First-principles data

Hf3SSe3Te2 [Cm], -1.6% equibiaxial strain in (100) | r2SCAN+D3(BJ) | cell volume per atom: 26.3 Å^3/atom
Au2B2S2TeSe [C2] | HSE06 hybrid DFT | cell volume per atom: 18.8 Å^3/atom
Na2SiTe4Zn [I-4] | r2SCAN meta-GGA | cell volume per atom: 32.7 Å^3/atom
BNi4Y [P6/mmm], pressure: 7.5 GPa | SevenNet-0 (machine-learned potential) | cell volume per atom: 11.9 Å^3/atom